| Crystal | Space group | System | Theory | Remark | Result | experiment |
|---|---|---|---|---|---|---|
| potassium hexafluoroarsenate (KAsF₆) | No. 12 | (010) facet, 15.4 Å thin film | HISS | - | ionization potential (IP) 12.3 eV | - |
| Ti-Al compound Ti₈Al₃ | No. 12 | Al-site In (next to 12 Ti), substituted fraction x = 1/9 | DFT (r2SCAN) | - | lattice parameter a 9.428 Å; cell parameter along the b axis 3.922 Å; lattice parameter c 10.26 Å; average distance from the impurity site to the 12 nearest atoms 2.931 Å; relative change in volume per atom 1.012 % | - |
| indium gallium nitride (In₂GaN₃) | No. 20 | - | hybrid DFT (HSE06) | - | computed largest spacing between adjacent energy levels near the Fermi level 1.147 eV; computed energy gap between occupied and unoccupied states 1.147 eV | - |
| TiTaWMo | F-43m | neutral Ti-on-W antisite, 32-atom cell, from the pure elements | hybrid DFT (HSE06) | doubtful: it includes the strain energy of another functional's geometry | formation energy -0.1 eV | - |
| Sr-Pd-Al compound Sr₂PdAl | No. 160 | (11-20) facet, 17.4 Å thin film | hybrid DFT (HSE06) | - | computed band gap 0.0 eV | - |
| lead tin mercury sulfide (Pb₂Sn₃HgS₆) | No. 1 | neutral Sn monovacancy (site 1 of 3), relative to the pure elements, supercell of 36 atoms | hybrid DFT (HSE06) | doubtful: it includes the strain energy of another functional's geometry | formation energy 0.0 eV | - |
| platinum dibismuthide (PtBi₂) | No. 164 | neutral O interstitial, calculated in a cell of 27 atoms | DFT (r2SCAN) | doubtful | density of states within about 0.4 eV of the Fermi energy 0.534 states/eV per atom | - |
| BaCu2Si | C2/m | - | DFT (LDA) | - | density of states within about 0.4 eV of the Fermi energy 0.440 states/eV per atom | - |
| monoclinic WO3 | P21/c | Na substituting for W (site 2 of 2), 1 in 8 | DFT-PBEsol | doubtful: the cell isn't fully relaxed | computed largest spacing between adjacent energy levels near the Fermi level 0.567 eV; computed energy gap between occupied and unoccupied states 0.379 eV | undoped WO3 (monoclinic, P21/c): band gap = 2.8 eV |
| D03 Mg₃Y | No. 225 | - | hybrid DFT (HSE06) | - | density of states within about 0.4 eV of the Fermi energy 0.388 states/eV per atom | - |
| strontium gold tin sulfide (SrAu₂SnS₄) | No. 23 | (010) facet, 19.0 Å thin film | DFT (r2SCAN) | - | avg. NN distance r_NN 2.422 Å; slab thickness d between the centres of the outermost atoms 18.38 Å; shortest interatomic distance 2.317 Å | - |
| BaAg₂SiS₂Te₂ (100) surface | No. 5 | 17.8 Å thin film | HSE12s | doubtful: the cells may differ in a second way, such as a distortion that only some of them made, so their differences needn't come from the stated change | ionization potential (IP) 5.7 eV | - |
| AcZn₂PN₄ | No. 121 | neutral P monovacancy, relative to the pure elements, supercell of 32 atoms | DFT (r2SCAN) | - | formation energy 11.9 eV | - |
| calcium aluminum selenide (Ca₂Al₃Se₆) | No. 12 | - | DFT (r2SCAN) | - | average distance between Al and its 6 nearest neighbours 2.620 Å | - |
| Ti4CO5 | P-1 | Mn substituting for Ti (next to 1 C and 5 O), 1 in 12 | DFT-PBEsol | - | density of states within about 0.4 eV of the Fermi energy 0.376 states/eV per atom; spin polarization near the Fermi level 7.08 %; net spin magnetisation per cell 4.185 μB; maximum local spin moment 3.453 μB | - |
| Rb2TcBr2I4 | C2/m | (001) surface, 12.6 Å film | rVV10 | - | vacuum work function 5.3 eV | - |
| Mg-Sc-Zn-In compound MgScZnIn | No. 216 | (110) facet, 16.8 Å thin film | HISS | - | density of states within about 0.2 eV of the Fermi energy 0.354 states/eV per atom | - |
| barium gallium tantalum oxide (BaGaTaO₅) | No. 15 | - | MGGAC | - | directionally averaged hole effective mass (harmonic mean) 2.788 mₑ | - |
| Hf-Nb-Al compound Hf₂NbAl | No. 123 | neutral Nb antisite on the Hf site, calculated in a cell of 32 atoms | rev-vdW-DF2 | - | density of states within about 0.4 eV of the Fermi energy 0.916 states/eV per atom | - |
| ordered In₀.₂₅Al₀.₇₅Sb (11-20) surface | No. 160 | 6.6 Å thin film | DFT (LDA) | - | computed band gap 0.2 eV | - |
| cesium tetrachloroaluminate (CsAlCl₄) | No. 62 | Cl-site Te (site 1 of 3), substituted fraction x = 1/32 | r2SCAN+D3(BJ)-ATM | - | computed largest spacing between adjacent energy levels near the Fermi level 3.430 eV; computed energy gap between occupied and unoccupied states 0.786 eV | - |
| GaAlInN3 | Cc | - | LAK | - | threshold energy for strong absorption (10 per micrometer) 3.616 eV; reflectivity at 589 nm 17.51 %; optical constant n at 589 nm 2.439; imaginary refractive index (589 nm) 0.021; optical constant n at 193 nm 2.610; imaginary refractive index (193 nm) 1.054 | - |
| ordered AuIn₀.₅Al₁.₅ | No. 115 | In-site Ge, substituted fraction x = 1/4 | DFT (r2SCAN) | - | density of states within about 0.4 eV of the Fermi energy 0.268 states/eV per atom | - |
| Bi₂In₂Sb₂Te₉ | No. 8 | isolated sheet, 2-layer | r2SCAN+D3(BJ) | doubtful | CBM depth below vacuum 4.9 eV | - |